Computed values

LaPdHg (space group No. 189) | DFT (r2SCAN) | plasma frequency 3.42 eV | rms Fermi velocity 3.94 ×10⁵ m/s | resistivity times mean free path 17.7 ×10⁻¹⁶ Ω m² | lowest plasma frequency 2.94 eV | highest plasma frequency 4.23 eV | resistivity times mean free path along best axis 11.8 ×10⁻¹⁶ Ω m²
AgAl (space group Pmmn) | DFT (r2SCAN) | plasma frequency 6.05 eV | rms Fermi velocity 10.1 ×10⁵ m/s | resistivity times mean free path 14.4 ×10⁻¹⁶ Ω m² | lowest plasma frequency 5.49 eV | highest plasma frequency 6.38 eV | resistivity times mean free path along best axis 13.2 ×10⁻¹⁶ Ω m²